Formula, Symmetry, System, Theory, Remark, Result, lab value
monoclinic NbSi3C4, Pm, "C_Si^{0} center (site 1 of 6), 32-atom cell", GGA-PBEsol, -, DOS near EF (about ±0.4 eV) 0.233 states/eV per atom, -
rhombohedral NbSn2S6, R-3, "Sn_i^{0} center, 36-atom cell, from the pure elements", PET-OMat-S (machine-learned potential), doubtful: it includes the strain energy of another functional's geometry, E_form -0.01 eV, -
orthorhombic MgZnAgF5, Cmc2_1, -, GGA-PBEsol, -, volume 12.7 Å3/atom, -
orthorhombic CaNiAl(010), Pbcm, 11.2 Å film, GGA-PBEsol, -, DOS near EF (about ±0.2 eV) 0.582 states/eV per atom, -
monoclinic Ca4H6BrCl, C2/m, -, r²SCAN, -, K0 46 GPa, -
trigonal TiPtSTe3, P3m1, "P_S center, 1 in 4", HSE06+D3(BJ), -, M_tot per cell 0.001 Bohr magnetons; maximum local spin moment 0.001 Bohr magnetons, -
orthorhombic SiGe, Pnnm, "P_Ge center, 1 in 16", GFN1-xTB (tight binding), -, theoretical maximum gap around the Fermi energy 0.266 eV; theoretical ε(lowest unoccupied) − ε(highest occupied) 0.000 eV, "Si0.5Ge0.5 (alloy, amorphous): optical gap 1.43 eV (film, hydrogenated a-Si,Ge:H, about 50 at.% Ge, magnetron sputtered, Tauc plot)"
orthorhombic Pb2CdSe2Te, Immm, "Se_Cd^{0} center, 30-atom cell", r²SCAN+rVV10, -, theoretical ε(lowest unoccupied) − ε(highest occupied) 0.059 eV, -
trigonal Ba3BiAsS8, P3m1, -, MS1, -, theoretical VBM–CBM gap 0.85 eV, -
monoclinic NaAgF2, C2/m, -, DFT-LDA, doubtful, harmonic average of the effective mass of holes over crystal directions 1.488 mₑ, -
monoclinic RbVOBr4, C2, "H_i^{0} center, 28-atom cell", rVV10, "doubtful: differences from other cells or methods may come from unequal k-meshes, smearings or other settings", maximum local spin moment 0.674 Bohr magnetons, -
tetragonal AgCu4(110), I4/mmm, 5.6 Å film, GAM, doubtful, DOS near EF (about ±0.2 eV) 0.336 states/eV per atom, -
tetragonal SrMg2InGe(100), I4mm, 9.1 Å film, r²SCAN+SOC, -, WF 3.39 eV, -
hexagonal Ir2B3, P6_3/mmc, -, PET-OMat-S (machine-learned potential), -, G_VRH 74.49 GPa; isotropic Young's modulus in the Voigt–Reuss–Hill (VRH) scheme 204.9 GPa; c11 298.2 GPa; c12 210.8 GPa; c13 263.0 GPa; c33 583.9 GPa, -
orthorhombic Cs5Nb2S4Cl9, Immm, "Mo_Nb center, 1 in 4", GGA-PBEsol, doubtful, theoretical maximum gap around the Fermi energy 1.336 eV, -
tetragonal YPd2Sn2(100), P4/nmm, 8.8 Å film, HSE, -, DOS near EF (about ±0.2 eV) 0.403 states/eV per atom, -